Within LAK on r²SCAN geometries, the 24 Zn atoms in amorphous InGaZnO4 of low density (5.24 g/cm³) (defect-free, quenched sample 2) (remark: such values missed their lab check; a learned potential made the glass) is found to have a mean size of the quadrupole coupling C_Q of ⁶⁷Zn (over all) of 25.2 MHz, a mean size of the quadrupole coupling C_Q of ⁶⁷Zn (over the 17 bonded to 4 O) of 26.4 MHz and a mean size of the quadrupole coupling C_Q of ⁶⁷Zn (over the 7 bonded to 5 O) of 22.5 MHz.